Calculated properties

Crystal & System & Theory & Remark & Result \\
\hline
amorphous HfO2 with 6.7 F per nm² & reaction [C6H6N]H* + Ru(EtCp)2 → [C6H6N]Ru(EtCp)* + EtCpH (Ru(EtCp)2 = bis(ethylcyclopentadienyl)ruthenium) at a full inhibitor layer of aniline (bound by aniline → aniline*; 3.3 per nm²), less one molecule per cell,, 1.19 nm² cell, gas at 10 Pa & transition-state theory on rev-vdW-DF2//r²SCAN+rVV10 & not checked against measurements; an unconfirmed saddle; one patch of a glass that a learned potential made; other bonds change too; the slab has a lower form; with estimated vibrations & kB T² d ln k/dT for the reaction from the adsorbed state at 250 °C 2.95 eV; base-10 logarithm of the unimolecular rate constant from the adsorbed state in s⁻¹ at 250 °C -15.1; log10 of the rate constant of the reverse reaction in s⁻¹ at 250 °C 4.8; log10 of the reaction probability at 250 °C -25.1 \\
bare TiN(100) surface & reaction Mo(CO)6 → Mo(CO)5* + CO* at a full inhibitor layer of butanoic acid (bound by nPrCOOH → C4H7O2* + ½ H2; 5.6 per nm²), 1.78 nm² cell, gas at 10 Pa & transition-state theory on rev-vdW-DF2//r²SCAN+rVV10 & not checked against measurements; from a constrained structure, not a true saddle; its electronic state is in doubt; with estimated vibrations & kB T² d ln k/dT for the reaction from the adsorbed state at 250 °C 5.12 eV; base-10 logarithm of the unimolecular rate constant from the adsorbed state in s⁻¹ at 250 °C -38.7; log10 of the reaction probability at 250 °C -52.6 \\